Computed values

Q: What does r²SCAN give for ZnBeGe2N4 (I-4)?
A: The shear modulus G is 124 GPa and the tensile modulus is 308 GPa.

Task: estimate the PBEsol against the same mixture relaxed again result for Zr2Ge (I4/mcm) (compare: mixture).
Answer: formation energy with respect to competing phases (PBEsol) -22 meV/atom